Computed values

transition-state theory on ωB97M-V//r²SCAN+rVV10 predicts that the reaction O-H* + HfCl4 → O-HfCl3* + HCl at a full inhibitor layer of bis(dimethylamino)dimethylsilane (bound by SiMe2(NMe2)2 + H* → SiC4H12N* + C2H7N; 2.1 per nm²) on amorphous SiO2 with 4.1 OH per nm² (1.45 nm² cell, gas at 10 Pa) (remark: not checked against measurements; one patch of a glass that a learned potential made; the slab has a lower form; with estimated vibrations) has a −k$_{B}$ d ln k$_{des}$/d(1/T) of the gaseous product at 250 °C of 0.41 eV and a decadic logarithm of the rate constant for release of the gaseous product from the surface in s⁻¹ at 250 °C of 11.6.